TiTaW [P3m1] | SevenNet-0 (machine-learned potential) | lowest optical phonon frequency at Γ (imaginary shown as negative) 71.21 cm-1
Re2SSe3 [P-1] | PET-MAD-S 1.6+D3(BJ) (machine-learned potential) | lowest optical phonon frequency at Γ (imaginary shown as negative) 109.3 cm-1
W3B2 [P4/mbm] | DFT (PBEsol) | lowest optical phonon frequency at Γ (imaginary shown as negative) 106.1 cm-1
Ti5Zn2Al [I4/mmm] | PET-MAD-S 1.6 (machine-learned potential) | lowest optical phonon frequency at Γ (imaginary shown as negative) 140.1 cm-1
Y5P4Sb [R-3m] | PET-OMat-S (machine-learned potential) | lowest optical phonon frequency at Γ (imaginary shown as negative) 67.30 cm-1
WPt8 [I4/mmm] | PET-OMAD-S (machine-learned potential) | lowest optical phonon frequency at Γ (imaginary shown as negative) 91.45 cm-1
Mg2CdHgSe4 [P3m1] | DFT (PBEsol) | lowest optical phonon frequency at Γ (imaginary shown as negative) 22.81 cm-1
Fe3Co2Pd [P4/mmm] | PET-OMat-S (machine-learned potential) | lowest optical phonon frequency at Γ (imaginary shown as negative) 91.07 cm-1
Sb2S2Te [R3m] | SevenNet-0+D3(BJ) (machine-learned potential) | lowest optical phonon frequency at Γ (imaginary shown as negative) 43.80 cm-1
SrAgVTe3 [P21/m] | MACE-MPA-0 (machine-learned potential) | lowest optical phonon frequency at Γ (imaginary shown as negative) 34.19 cm-1
TiNb2Ru3 [P4/mmm] | PET-MAD-S 1.6 (machine-learned potential) | lowest optical phonon frequency at Γ (imaginary shown as negative) 84.10 cm-1
YPt2GaGe [P4/nmm] | DFT (PBEsol) | lowest optical phonon frequency at Γ (imaginary shown as negative) 44.73 cm-1
V7Si [I4/mmm] | MACE-MPA-0 (machine-learned potential) | lowest optical phonon frequency at Γ (imaginary shown as negative) 112.5 cm-1
FeZn2 [Cmcm] | DFT (PBEsol) | lowest optical phonon frequency at Γ (imaginary shown as negative) 85.62 cm-1
YSc2Ni3 [P4/mmm] | DFT (PBEsol) | lowest optical phonon frequency at Γ (imaginary shown as negative) 83.57 cm-1
BiSb3SeTe5 [Cm] | PET-OMAD-S+D3(BJ) (machine-learned potential) | lowest optical phonon frequency at Γ (imaginary shown as negative) 41.69 cm-1
Y6FeSn2 [P-62m] | PET-OMat-S (machine-learned potential) | lowest optical phonon frequency at Γ (imaginary shown as negative) 76.37 cm-1
MnAlSi [I4mm] | PET-OMat-S (machine-learned potential) | lowest optical phonon frequency at Γ (imaginary shown as negative) 291.5 cm-1
TiFe2Rh [F-43m] | DFT (PBEsol) | lowest optical phonon frequency at Γ (imaginary shown as negative) 219.4 cm-1
CaPdCuGa [R3m] | DFT (PBEsol) | lowest optical phonon frequency at Γ (imaginary shown as negative) 82.96 cm-1
ZrPtZn2 [F-43m] | DFT (PBEsol) | lowest optical phonon frequency at Γ (imaginary shown as negative) 110.3 cm-1
Sr3Mg2 [P4/mmm] | AM05 | lowest optical phonon frequency at Γ (imaginary shown as negative) 40.25 cm-1
Ca3TaN3 [Cmcm] | PET-MAD-S 1.6 (machine-learned potential) | lowest optical phonon frequency at Γ (imaginary shown as negative) 61.58 cm-1
Ca2Au2Al [C2/c] | PET-OMat-S (machine-learned potential) | lowest optical phonon frequency at Γ (imaginary shown as negative) 44.45 cm-1